DFT results

| crystal | system | method | remark | surface energy γ (mean of both faces, relative to the crystal and free H2O at 0 K) [J/m2] | ΔE vs. bulk m-phase (P21/c) and free H₂O at 0 K [meV per cation] |
|---|---|---|---|---|---|
| slab model of the orthorhombic Pca21 ZrO₂ (001) surface (free-standing, 2 cation layers) | c-axis polarization, per 27 Å² cell: 1 extra OH⁻ on the positive side, 1 extra H⁺ on the negative side | r2SCAN on r2SCAN+rVV10 geometries | not checked against measurements; it may have no barrier to the lower form; only metastable | 1.1 | 980.7 |